Calculated properties

## K₃O₄Ru (P-1, no. 2)
DFT-r2SCAN results
largest atomic moment: 1.34 μB
magnetisation: 0.00 T
lead of parallel spins over the best other order: -51.9 meV per magnetic atom

## CoF₆PdTl₂ (P4/mmm, no. 123)
r²SCAN+U results
calculated least direct gap: 1.59 eV